Calculated properties

According to r²SCAN on HSE06 geometries, vanadium substituting for aluminum in w-AlN (charge +1, spin 1/2, about Cs symmetry, nucleus: N with 1 V at 1.87 Å and 3 Al at 1.92 to 1.96 Å, 1.87 Å from the atom with the most spin) (remark: sensitive to the k-mesh) has a C_Q(¹⁴N) of 0.37 MHz and a spin density integrated over the atom's Voronoi cell of -0.010 electrons.

According to r²SCAN on HSE06 geometries, a nitrogen–copper defect pair (N_O–Cu_Zn) in wurtzite ZnO (charge -1, spin 1/2, about C3v symmetry, nucleus: N with 1 Cu at 1.87 Å and 3 Zn at 1.92 Å, part of the defect, 1.87 Å from the atom with the most spin) has a C_Q(¹⁴N) of 1.55 MHz and a spin density integrated over the atom's Voronoi cell of 0.234 electrons.

According to r²SCAN on HSE06 geometries, In on Ga's site next to a vacancy of N in wurtzite GaN in P63mc (charge 0, spin 1/2, about Cs symmetry, nucleus: N with 4 Ga at 1.93 to 1.95 Å, 1.95 Å from the atom with the most spin) has a C_Q(¹⁴N) of -0.10 MHz and a spin density integrated over the atom's Voronoi cell of 0.089 electrons.

According to r²SCAN on HSE06 geometries, a phosphorus–phosphorus defect pair (P_Si–P_Si) in orthorhombic Si₂N₂O in Cmc2₁ (charge +1, spin 1/2, about C1 symmetry, nucleus: N with 1 P at 1.66 Å and 2 Si at 1.75 to 1.76 Å, 4.69 Å from the atom with the most spin) (remark: this charge is never the stable one) has a C_Q(¹⁴N) of -3.01 MHz and a spin density integrated over the atom's Voronoi cell of 0.024 electrons.

According to r²SCAN on HSE06 geometries, N on O's site next to Sr on Hf's site in monoclinic HfO2 in P21/c (charge +2, spin 1/2, on the O site with 3 Hf at a mean 2.08 Å, about C1 symmetry, nucleus: N with 2 O at 1.34 to 1.38 Å, 3 Hf at 2.44 to 2.91 Å and 1 Sr at 2.99 Å, part of the defect and with the most spin) has a C_Q(¹⁴N) of 5.09 MHz and a spin density integrated over the atom's Voronoi cell of 0.666 electrons.

At the r²SCAN on HSE06 geometries level, rhodium substituting for silicon (Rh_Si) in beta-Si₃N₄ in P6₃/m (charge -2, spin 3/2, about Cs symmetry, nucleus: N with 2 Si at 1.65 Å and 1 Rh at 2.07 Å, 2.07 Å from the atom with the most spin) shows a C_Q(¹⁴N) of -1.68 MHz and a spin density integrated over the atom's Voronoi cell of 0.148 electrons.

According to r²SCAN on HSE06 geometries, a silicon–nitrogen defect pair (Si_La–N_O) in hexagonal La₂O₃ (charge +1, spin 1/2, on the O site with 6 La at a mean 2.73 Å, about Cs symmetry, nucleus: N with 5 La at 2.41 to 2.75 Å, part of the defect and with the most spin) (remark: this charge is never the stable one) has a C_Q(¹⁴N) of 5.64 MHz and a spin density integrated over the atom's Voronoi cell of 0.872 electrons.

According to PBEsol on HSE06 geometries, manganese substituting for boron (Mn_B) in cubic BN (charge +1, spin 1/2, about D2d symmetry, nucleus: N with 3 B at 1.55 to 1.57 Å and 1 Mn at 1.75 Å, 1.75 Å from the atom with the most spin, mean of 4 alike) (remark: not a gapped ground state in this method; the sign means little, as η is near 1) has a C_Q(¹⁴N) of -0.13 MHz.

According to r²SCAN on HSE06 geometries, N on O's site next to interstitial H in MgO in Fm-3m (charge +1, spin 1/2, about Cs symmetry, nucleus: N with 1 H at 1.02 Å and 6 Mg at 2.17 to 2.30 Å, part of the defect and with the most spin) has a C_Q(¹⁴N) of -5.21 MHz and a spin density integrated over the atom's Voronoi cell of 0.621 electrons.

At the r²SCAN on HSE06 geometries level, a nitrogen–nitrogen defect pair (N_O–N_O) in monoclinic InGaZnO₄ in P2/m (Ga and Zn ordered in rows, charge -1, spin 1/2, on the O site with 2 Ga and 2 Zn at a mean 2.03 Å and the O site with 2 Ga and 2 Zn at a mean 2.03 Å, about C1 symmetry, nucleus: N with 2 Ga at 1.91 to 1.94 Å and 1 Zn at 1.98 Å, part of the defect and with the most spin) shows a C_Q(¹⁴N) of 4.21 MHz and a spin density integrated over the atom's Voronoi cell of 0.807 electrons.

At the r²SCAN on HSE06 geometries level, a nitrogen–nitrogen defect pair (N_O–N_O) in anatase (TiO₂) (charge -1, spin 1/2, about C1 symmetry, nucleus: N with 3 Ti at 1.87 to 1.92 Å, part of the defect, 2.7 Å from the atom with the most spin) (remark: this charge is never the stable one) shows a C_Q(¹⁴N) of 1.93 MHz and a spin density integrated over the atom's Voronoi cell of 0.124 electrons.